DFT results

| Formula | System | Theory | Shortest bond from adsorbate C to surface In [angstrom] | Largest Δr(C–C) upon adsorption [angstrom] | Maximum change in C–H bond length upon adsorption [angstrom] |
|---|---|---|---|---|---|
| C2H4 adsorbed on bare InP(110) | coverage 0.68 per nm², intact | r2SCAN+rVV10 | 2.77 | 0.015 | 0.005 |